Simulation summary

ferroelectric lithium tantalate (space group #161), chlorine at an interstitial site (Cl(i)); DD-RSH-CAM (remark: the guest may have taken a host atom's site); Cl–O nearest-neighbour bond length for charge +5: 1.48 Å